Calculated properties

Task: estimate the a mean-field microkinetic model on optB88-vdW//rev-vdW-DF2 (worse than guessing on published processes) result for thermal (plasma-free) ALD of Rh on Rh(111), Rh(CH2CHCH2)(CO)2 + H2 chemistry (doses: 10 Pa for 2 s then 100 Pa for 10 s, with 5 s purges) (remark: this model missed its lab check; the model has no sink for the precursor's carbon, so any that stays limits growth; the window has gaps).
Answer: ALD window start temperature (temperature scan 50 to 400 °C) 75 °C

Q: What does a mean-field microkinetic model on r2SCAN+rVV10//rev-vdW-DF2 (worse than guessing on published processes) give for thermal ALD of Ru on Ru(0001) from Ru(C6H6)(chd), then O2 (doses: 10 Pa for 2 s then 100 Pa for 10 s, with 5 s purges, chd: 1,3-cyclohexadiene) (remark: this model missed its lab check; depends on steps whose barriers are unknown; the model has no sink for the precursor's carbon, so any that stays limits growth)?
A: The ALD window start temperature (temperature scan 50 to 400 °C) is 325 °C.

Task: estimate the a mean-field microkinetic model on rev-vdW-DF2 (worse than guessing on published processes) result for thermal ALD growth of Ir on the Ir(211) substrate with an Ir(MeCp)(chd) half-cycle followed by the H2 half-cycle (doses: 10 Pa for 2 s then 100 Pa for 10 s, with 5 s purges, chd: 1,3-cyclohexadiene) (remark: this model missed its lab check; every site acts as a step edge in the model; the precursor already loosens a ligand as it lands; the model has no sink for the precursor's carbon, so any that stays limits growth; rests on which adsorbates are assumed to crowd each other; the precursor may go on decomposing, so the real window may end far lower; the film may be impure; by-products leave only because the model's crowding weakens their binding; near this end, growth that counts as self-limited may still rise with the dose).
Answer: ALD window start temperature (temperature scan 50 to 400 °C) 350 °C